Task: estimate the DFT (PBEsol) result for the (0001) surface plane of Pt2Ga3 intermetallic [P-3m1, No. 164] (20.9 Å thick layer).
Answer: density of electronic states g(E) within roughly 0.2 eV on either side of the Fermi level 0.227 states/eV per atom

Q: What does DFT (PBE) give for palladium nickel germanide (PdNiGe2) [Pmn2_1, No. 31]?
A: The density of electronic states g(E) within roughly 0.2 eV on either side of the Fermi level is 0.272 states/eV per atom.